Computed values

optB86b-vdW predicts that an I dopant on a Se site ($\mathrm{I_{Se}}$) (site 4 of 4) in ordered Hf$_{0.5}$Zr$_{0.5}$SSe (P3m1, No. 156) (1 in 16) (remark: doubtful) has a net spin moment of the cell of 0.288 μB and a largest spin moment on one atom of 0.044 μB.
DFT-PBEsol gives the neutral Sc vacancy ($\mathrm{V_{Sc}}$) in ScZnCrO$_{4}$ (Imma, No. 74) (28-atom cell) (remark: doubtful) a net spin moment of the cell of 0.021 μB and a largest spin moment on one atom of 1.796 μB.
DFT (LDA) predicts that an Au dopant on an In site ($\mathrm{Au_{In}}$) in rhombohedral In$_{2}$O$_{3}$ (25% Au) (remark: doubtful: the moment doesn't fit the electron count, so bands are partly filled on this k-mesh) has a net spin moment of the cell of 1.845 μB and a largest spin moment on one atom of 0.767 μB.
DFT-r2SCAN predicts that an Al dopant on a Nb site ($\mathrm{Al_{Nb}}$) in Li$_{3}$NbO$_{4}$ (I-43m, No. 217) (1 in 4) has a net spin moment of the cell of 2 μB and a largest spin moment on one atom of 0.557 μB.